Calculated properties

| formula | space group | system | theory | result |
|---|---|---|---|---|
| Co₇Mn | Cmm2, orthorhombic | +3% strain along [100], no Poisson relaxation | MACE-MPA-0 (machine-learned potential) | energy relative to the unstrained cell 7.102 meV/atom; uniaxial stress, positive in tension 6.609 GPa |
| TiCdPAs | R3m, rhombohedral | biaxially strained by -2% in the (0001) plane | PBEsol | energy relative to the unstrained cell 5.158 meV/atom; mean in-plane stress, positive in tension -1.579 GPa |
| GeSi₂O₆ | C2, monoclinic | under biaxial strain of +3% in the (001) plane, other dimensions fixed | PBE | energy relative to the unstrained cell 5.187 meV/atom; mean in-plane stress, positive in tension 2.246 GPa |
| GaInO₃ | R3c, rhombohedral | biaxially strained by +2% in the (101̄0) plane | PBEsol | energy relative to the unstrained cell 6.854 meV/atom; mean in-plane stress, positive in tension 5.151 GPa |
| PbCdS2O6 | Pm | +3% uniaxial strain along [001], other dimensions held | PBEsol | energy relative to the unstrained cell 2.222 meV/atom; uniaxial stress, positive in tension 2.145 GPa |
| WMoS4 | R3m | +1.5% uniaxial strain along [1-100] | MACE-MPA-0+D3(BJ) (machine-learned potential) | energy relative to the unstrained cell 3.242 meV/atom; uniaxial stress, positive in tension 3.914 GPa |
| Zr₂CN | R3̄m, rhombohedral | biaxially strained by -0.75% in the (0001) plane | PET-OMAD-S (machine-learned potential) | energy relative to the unstrained cell 1.890 meV/atom; mean in-plane stress, positive in tension -3.314 GPa |
| NbZrBa₂O₆ | P4/mmm, tetragonal | uniaxial strain ∥ [100]: -1% | MACE-MPA-0 (machine-learned potential) | energy relative to the unstrained cell 1.170 meV/atom; uniaxial stress, positive in tension -2.556 GPa |